DFT results

Cr7Co intermetallic (Im-3m), two widely spaced dopants | r²SCAN (remark: doubtful: the cells may be in different spin or electronic states, so their differences needn't come from the stated change) | binding energy Eb of the defect pair (negative for attraction) 3.708 eV
magnesium copper silicide (Mg7CuSi4) (Pm), two widely spaced dopants | GGA-PBEsol (remark: doubtful) | binding energy Eb of the defect pair (negative for attraction) -0.082 eV
Mn4InCo7Si4 (Immm), close pair | PET-OMat-S (machine-learned potential) | binding energy Eb of the defect pair (negative for attraction) -0.554 eV
Ag9Cu9Al16In2 intermetallic (Cm), closely spaced impurity pair | HSE (remark: doubtful: it includes the strain energy of another functional's geometry) | binding energy Eb of the defect pair (negative for attraction) -0.131 eV
RuSi7Ge8 (Cm), closely spaced impurity pair | GFN1-xTB (tight binding) | binding energy Eb of the defect pair (negative for attraction) -0.081 eV
V4SO7 (Imm2), middle dopant–dopant configuration | HSE (remark: doubtful: it includes the strain energy of another functional's geometry) | binding energy Eb of the defect pair (negative for attraction) -2.487 eV
CaCu4Al7Pb intermetallic (P1), two widely spaced dopants | HSE (remark: doubtful: it includes the strain energy of another functional's geometry) | binding energy Eb of the defect pair (negative for attraction) 0.104 eV
lanthanum rhodium gallium silicide (La3Rh18Ga2Si10) (C2), closely spaced impurity pair | SOGGA (remark: doubtful: it includes the strain energy of another functional's geometry) | binding energy Eb of the defect pair (negative for attraction) 0.002 eV
Sc7TaPt2Pd4Zn2 (Cm), middle dopant–dopant configuration | r²SCAN (remark: doubtful: the cells may differ in a second way, such as a distortion that only some of them made, so their differences needn't come from the stated change) | binding energy Eb of the defect pair (negative for attraction) -0.349 eV
Bi3Sb9Se10Cl2Te6 (P1), two widely spaced dopants | MACE-MPA-0+D3(BJ) (machine-learned potential) | binding energy Eb of the defect pair (negative for attraction) 0.190 eV
Ba4BO7 (P1), closely spaced impurity pair | r2SCAN+D4 | binding energy Eb of the defect pair (negative for attraction) 4.883 eV
tungsten molybdenum silicide (W9Mo2Si16) (C2), middle dopant–dopant configuration | HSE (remark: doubtful: it includes the strain energy of another functional's geometry) | binding energy Eb of the defect pair (negative for attraction) -1.685 eV
Zr4IrPt7Ag4 (Immm), middle pair | r²SCAN (remark: doubtful) | binding energy Eb of the defect pair (negative for attraction) 0.005 eV
Hf2Ti7MnNb2N12 (Cm), closely spaced impurity pair | r²SCAN (remark: doubtful: the reference from which the result counts may be unsound) | binding energy Eb of the defect pair (negative for attraction) 0.189 eV
In4Al4S7I (P1), closely spaced impurity pair | PET-MAD-S 1.6 (machine-learned potential) | binding energy Eb of the defect pair (negative for attraction) 0.176 eV
Cs2Fe2TeI7 (P1), closely spaced impurity pair | HSE (remark: not the ground state; doubtful: it includes the strain energy of another functional's geometry) | binding energy Eb of the defect pair (negative for attraction) -1.366 eV